Calculated properties

## monoclinic HfO2 (P21/c), Ba on Hf's site next to Zr on Hf's site, charge -1, spin 1/2, about C1 symmetry, nucleus: Hf with 7 O at 2.00 to 2.74 Å, 2.74 Å from the atom with the most spin
DD-PBE0 on HSE06 geometries results
remark: this charge is never the stable one; the isotropic part lacks core polarization
¹⁷⁷Hf isotropic hyperfine parameter a_iso: -15.0 MHz
¹⁷⁷Hf anisotropic hyperfine parameter b (A∥ = a + 2b): 0.31 MHz

## reaction Ru(hfac)2(CO)2* → Ru(CF3C(O)CC(CF3)O)(hfac)(CO)2* + H* on Ru(0001) precovered with 12.6 Si per nm², 1.59 nm² cell, hfac: hexafluoroacetylacetonate
rev-vdW-DF2 results
remark: the layer has a lower arrangement that the search missed; the layer rearranges into a lower form than its reference; the search may have missed a lower arrangement of the layer
breaking C-H bond distance at the TS: 1.56 Å
rigid-slab imaginary frequency at the first-order saddle point, given as a positive number: 1279 cm-1
Q_ads^TS (Bader, net): -3.52 e

## an O vacancy with added NH near the interface of amorphous La2O3 on amorphous SiO2, 0.5 Å into the amorphous La2O3 from interface 1
TASK results
remark: one site in one model; a metastable level in HSE06; the passivant doesn't stay bonded at the defect; an unsure charge correction; its depth differs with its charge; the same calculation in HSE06 missed its lab check
ε(+3/+2) − E_VBM, a-La2O3: 1.25 eV

## the reaction Co(CO)* → Co* + CO* on Si-terminated CoSi2(111)
optB88-vdW//rev-vdW-DF2 results
remark: the same calculation in rev-vdW-DF2 missed its lab check; the barrier may be too low, as DFT didn't follow the whole path
intrinsic activation energy of the surface step, from the adsorbed reactant: 1.58 eV

## a free-standing (001) film of 6 cation layers cut from antipolar orthorhombic (Pbca) ZrO2, indexed on a 10.1 × 5.3 × 5.1 Å cell, bare, doped with 1 Si for Zr per 53 Å² cell, dopants in the outermost cation layer
r2SCAN+rVV10 results
remark: not checked against measurements; the k-mesh can miss a band edge
dopant-side surface ionization potential: 7.26 eV
VBM depth below the far-side vacuum level: 6.97 eV
electron affinity E_ea of the film face nearer the dopant atoms: 3.39 eV
electron affinity (EA) at the face farther from the dopants: 3.10 eV
computed band gap (counting any surface states): 3.87 eV

## a-In-Ga-O (cation ratio In:Ga = 3:1), O atom (bonded to 4 In; 3.04 Å from the defect) at an O vacancy holding one H (charge +1; as H on metal; the missing O was bonded to 4 In; nearest metals In at 1.9 Å, In at 2.3 Å, In at 2.6 Å, In at 2.8 Å and In at 3.3 Å)
LAK on r2SCAN geometries results
remark: such values missed their lab check; a learned potential made the glass
¹⁷O quadrupolar coupling constant C_Q: 2.26 MHz

## outward diffusion of N at the Al-terminated γ-TiAl(110) surface, indices of the four-atom cell, the most weakly bound atom of an adsorbed layer of 4.4 N atoms/nm² (3 per cell), with the others left on the surface, from its most stable site up to 2.15 Å deep to that on the surface
r2SCAN+rVV10 + harmonic transition-state theory on rescaled rev-vdW-DF2 geometries and vibrations results
remark: not checked against measurements; the slab may have a lower magnetic state; the shallow and deep sites lie at nearly one depth
log₁₀(k/s⁻¹) at 200 °C: -7.0
log₁₀(k/s⁻¹) at 300 °C: -3.5
log₁₀(k/s⁻¹) at 400 °C: -1.0

## TiN (Fm-3m), ordered alloy with Cl on 1 of 8 N sites, neutral Ti8N7Cl cell of symmetry Fm-3m, in tension along [100], other stresses relaxed
r2SCAN results
true stress at 15% tensile strain: 26.2 GPa
true stress at 17.5% tensile strain: 26.3 GPa
true stress at 20% tensile strain: 25.7 GPa
true stress at 22.5% tensile strain: 25.0 GPa

## adsorbed Zn4 cluster on fully H-capped 4H-SiC(0001) (one Si–H bond per top-layer Si), energetically preferred flat adsorption geometry
r2SCAN+rVV10 results
shortest Zn-Zn bond length in the cluster: 2.63 Å
minimum distance to surface H atoms: 2.71 Å
net Bader charge of the cluster: 0.09 e
net Hirshfeld spin moment of the cluster: 0.0 μ_B
adhesion energy relative to the free cluster frozen in its supported geometry (positive = bound): 0.61 eV

## monoclinic ZrO2 (P2_1/c), complex formed by Cl incorporated on the O sublattice and Sr incorporated on the Zr sublattice (Cl_O–Sr_Zr), q = -2, S = 1/2, 3-fold coordinated O site with a mean Zr–O distance of 2.09 Å, approximate C1 symmetry
r2SCAN on HSE06 geometries results
combined contribution of all chlorine atoms to the net spin magnetisation: 0.01 electrons
combined contribution of all oxygen atoms to the net spin magnetisation: 0.28 electrons
combined contribution of all strontium atoms to the net spin magnetisation: 0.00 electrons
combined contribution of all zirconium atoms to the net spin magnetisation: 0.71 electrons

## SiHI2 adsorbed on O-precovered (5.9 nm⁻²) Si-terminated Mo3Si(110), supercell area of 1.35 nm²
optB88-vdW//rev-vdW-DF2 results
remark: the same calculation in rev-vdW-DF2 missed its lab check on clean surfaces; the layer rearranges into a higher form than its reference, and a lower one may exist; an adsorbed state may be short-lived
ΔE_ads relative to the clean surface (positive = weaker adsorption): 0.30 eV

## initially bare Mo(110), then modified (added H: 21.5 per nm²), recoil ejection of MoH from the surface, kick along the outward normal to the group MoH as a whole with ligands that it shared with its neighbours, which has 10 Mo-Mo, 3 Mo-H and 1 H-Mo bonds to the surface and whose Mo lies 1.17 Å below the highest atom, 0.84 nm² cell at 0 K
r2SCAN molecular dynamics results
remark: this method missed its lab check on differences between elements' cohesive energies; it probably has to squeeze past another atom
threshold recoil energy (at which the Mo leaves as Mo): 10.0 eV

## a-In-Zn-O (cation ratio In:Zn = 1:1), Zn atom (bonded to 5 O; 3.95 Å from the defect) at interstitial H (charge -1; as a hydroxyl; nearest metals Zn at 2.5 Å, Zn at 2.7 Å, In at 2.8 Å, In at 2.8 Å and In at 3.0 Å)
HSE06 on r2SCAN geometries results
remark: such values missed their lab check; a learned potential made the glass; it may ionize in a larger cell; metals trap two of the electrons, and in HSE06 such forms are almost never as stable as charge +1
QCC C_Q for Zn-67: -20.5 MHz

## ordered AlSb0.75As0.25 (P-43m), Ge incorporated on the Sb sublattice (Ge_Sb), alloy with ordered site occupancies
DD-RSH-CAM results
d_NN(Ge–Al) at q = 0: 2.49 Å
Ge off-site displacement, q = 0: 0.04 Å

## the gas-phase reaction CH2CCHCHCHCCH → CHCCHCCHCCH + H2
r2SCAN+rVV10//PBE0-D3(BJ) results
remark: not checked against measurements
enthalpy change for the reaction at 298 K: 219.5 kJ/mol

## hexagonal La2O3, complex formed by Zr incorporated on the La sublattice and H in an interstitial position (Zr_La–H_i), defect charge +2, C1 point symmetry
PBEsol at r2SCAN's lattice results
remark: the structure may be metastable in r2SCAN; further local modes may be missing
bond length r(H–O) in the defect centre: 1.014 Å
H...O separation between the hydrogen of the defect and the closest acceptor it points towards: 1.614 Å

## a-In-Ga-O (cation ratio In:Ga = 1:5), O atom (of a hydroxyl; neighbours Ga at 1.89 Å (which has 4 O), Ga at 1.90 Å (4 O); H at 1.018 Å; 1.02 Å from the defect) at interstitial H (charge +1; as a hydroxyl; nearest metals Ga at 2.3 Å, Ga at 2.5 Å, Ga at 2.6 Å, Ga at 3.0 Å and Ga at 3.2 Å)
HSE06 on r2SCAN geometries results
remark: such values missed their lab check; a learned potential made the glass
¹⁷O quadrupolar coupling constant C_Q: 6.64 MHz
EFG asymmetry parameter η: 0.29

## RhAl (Pm-3m), Au incorporated on the Rh sublattice (Au_Rh), Δμ_i ≤ 0 and vacancy E_f ≥ 0 as the only bounds on the rich limits, no limits from other compounds
optB86b-vdW on r2SCAN geometries results
remark: not checked against measurements
defect formation energy of dissolved Au, Rh-rich chemical potentials, bulk Au reference: 2.20 eV
defect formation energy of dissolved Au, Al-rich chemical potentials, bulk Au reference: 0.46 eV

## SnO2 (P42/mnm), rutile-type structure, in tension along [100], other stresses relaxed
r2SCAN results
remark: past the first instability in r2SCAN
volume strain ε_V in tension at ε = 25%: 7.3 %
volume strain ε_V in tension at ε = 27.5%: 8.4 %
volume strain ε_V in tension at ε = 30%: 9.6 %
volume strain ε_V in tension at ε = 32.5%: 10.9 %
volume strain ε_V in tension at ε = 35%: 12.3 %

## clean Si0.5Ge0.5(001) (2 × 1), band of the bend of SiH bonded to two Ge and Si (2 modes per cell) at the reacting site after the step SiH4(g) → SiH3* + H* (at the two atoms of one dimer (bare Si and bare Si)), 2.5 nm² surface cell
r2SCAN+rVV10 results
remark: not checked against measurements; the product may have lower forms
integrated IR absorption intensity per cell, polarised along the surface normal: 0.4 km/mol

## a-Ga-Zn-O (cation ratio Ga:Zn = 1:2), O atom (bonded to 1 Ga and 2 Zn; 3.43 Å from the defect) at interstitial H (charge -1; as a hydroxyl; nearest metals Ga at 2.4 Å, Zn at 2.4 Å, Zn at 2.5 Å, Zn at 2.6 Å and Zn at 2.7 Å)
r2SCAN results
remark: such values missed their lab check; a learned potential made the glass; metals trap two of the electrons, and in HSE06 such forms are almost never as stable as charge +1; the sign means little, as η is near 1
¹⁷O quadrupolar coupling constant C_Q: -4.46 MHz
EFG asymmetry parameter η: 0.98

## amorphous InGaZnO4 with 6.9 OH per nm², band of the antisymmetric deformation of CH3 bonded to Ga (2 modes per cell) at the reacting site after the step O-GaMe2* + H2O → O-GaMe(OH)* + CH4 (earlier: GaMe3 binds at O-H and loses Me as CH4), 1.2 nm² cell
rev-vdW-DF2 results
remark: not checked against measurements; one small patch, and a learned potential made the glass; the product may have lower forms
integrated IR absorption intensity per cell, polarised along the surface normal: 0.2 km/mol

## zinc-blende AlAs (F-43m), vacancy of Al next to interstitial H, in its lowest form at each charge
DD-r2SCAN results
remark: the spin is unsure; not checked against measurements
(0/-) CTL above the VBM: 0.79 eV
shift per unit pressure of the (0/-1) defect level measured from the valence band edge, E_T − E_V: -16 meV/GPa
pressure coefficient of the depth of the (0/-1) charge transition level below the conduction band edge: -3 meV/GPa

## adsorbate-free Cu2O(111), etch step *Cu + *OH + HBr(g) → *Cu-Br + H2O(g) (HBr turning OH into H2O; once the site has reacted with 1 HBr), cell area 1.24 nm²
HSE06-D3(BJ)//r2SCAN+rVV10 results
remark: not checked against measurements; the surface is metastable, as it has a lower form
pre-reaction adsorption energy (negative = favorable): -0.99 eV
ΔE_rxn with reactants and products at infinite separation: -1.25 eV
reaction energy ΔE_r (free reactants to adsorbed products, desorption excluded): -1.95 eV
energy required to desorb the volatile reaction product: 0.71 eV

## reaction Al(CH3)3(g) + 1/4 [CuCl]4(g) → Cu(s) + Al(CH3)2Cl(g) + CH3(g)
ωB97M(2) with measured sublimation enthalpies results
remark: the same calculation in ωB97M-V missed its lab check
heat of reaction at 298 K (ΔH): 0.76 eV

## alpha-Al2O3 (R-3c), complex formed by C incorporated on the Al sublattice and Zn incorporated on the Al sublattice (C_Al–Zn_Al), charge +3, spin 3/2, about C3 symmetry, nucleus: Al with 6 O at 1.84 to 2.00 Å, 1.86 Å from the atom with the most spin, mean of 3 alike
HSE06 results
remark: a state with opposed spins is lower; the ground state is unsure
aluminum-27 nuclear quadrupole coupling eQV_zz/h: 2.21 MHz
EFG asymmetry parameter η: 0.68
N↑ − N↓ in the atom's Voronoi cell: -0.005 electrons
site-projected net spin of s character (PAW sphere): -0.002 electrons
p-orbital spin population in the atom's PAW sphere: -0.004 electrons

## dissociation of adsorbed CHOH to adsorbed CH and OH on the Ir(111) surface with CH3C preadsorbed at a coverage of 5.8 nm⁻², supercell area of 1.03 nm²
optB88-vdW//rev-vdW-DF2 results
remark: the same calculation in rev-vdW-DF2 missed its lab check on clean surfaces' barriers
intrinsic activation energy of the surface step, from the adsorbed reactant: 0.66 eV
reverse E_a relative to isolated adsorbed products: 0.80 eV
change in transition-state energy from the clean surface, with both energies relative to the gas: 0.32 eV

## α-cristobalite SiO2(101) with 4.9 single silanols per nm², reaction O-Zr(NEtMe)3* + N2H4 → O-Zr(NEtMe)2(NHNH2)* + HNEtMe (co-reactant's ligand exchange; following O-H* + Zr(NEtMe)4 → O-Zr(NEtMe)3* + HNEtMe; the grafted Zr is bonded to one O and one OH of the surface), 1.63 nm² cell
RPBE//r2SCAN+rVV10 results
remark: not checked against measurements; other bonds change too
reaction energy with reactants and products at infinite separation: -1.37 eV
energy of reaction with all products still adsorbed, relative to the isolated reactants: -0.40 eV

## bare Al(111) slab, C atom (in C2H6Ga; bonded to 3 H and Ga; one of 2 alike) of the adsorbed product of the step GaMe3 → GaMe2* + Me*, adsorbed at an areal density of 0.91/nm²
r2SCAN on r2SCAN+rVV10 geometries results
remark: the product may have lower forms
ground-state QTAIM charge of C: -0.39 e
Bader charge of C with the core hole (hole charge included): -1.22 e
extra electrons in the adsorbate's Bader volumes with the core hole relative to the ground state (overestimate of charge transfer): 0.71

## am-In2O3, In atom (bonded to 5 O; 3.16 Å from the defect) at an O vacancy holding two H (charge +2; as one H on metal and a hydroxyl; the missing O was bonded to 4 In; nearest metals In at 2.1 Å, In at 2.1 Å, In at 2.4 Å, In at 2.6 Å and In at 3.5 Å)
r2SCAN results
remark: such values missed their lab check, which had only other elements; a learned potential made the glass; the sign means little, as η is near 1
C_Q(¹¹⁵In): -188 MHz
EFG asymmetry parameter η: 0.90

## gas-phase ligand exchange SiH2I2 + Al(N(CH3)2)3 → SiHI2N(CH3)2 + AlH(N(CH3)2)2
transition-state theory with Eckart tunneling on r2SCAN-D4//ωB97X-D3(BJ) results
remark: not checked against measurements; part of the path wasn't followed, so the barrier may be higher; a far lower saddle may exist; overstated, as the saddle lies below the reactants
log10 rate constant (cm3 molecule-1 s-1, 100 °C, high-P limit): -15.1
log10 rate constant (cm3 molecule-1 s-1, 200 °C, high-P limit): -15.2
log10 rate constant (cm3 molecule-1 s-1, 300 °C, high-P limit): -15.3
log10 rate constant (cm3 molecule-1 s-1, 400 °C, high-P limit): -15.3

## layered hexagonal AlN doped with 4.17 cat% Nd, held flat, fully relaxed Al46Nd2N48 supercell, one special quasi-random structure
r2SCAN+rVV10 results
effective coordination number of Al: 4.5
average bond distance of Al to its bonded neighbors: 1.949 Å
effective coordination number of Nd: 4.9
average bond distance of Nd to its bonded neighbors: 2.254 Å
effective coordination number of N: 4.4
average bond distance of N to its bonded neighbors: 1.952 Å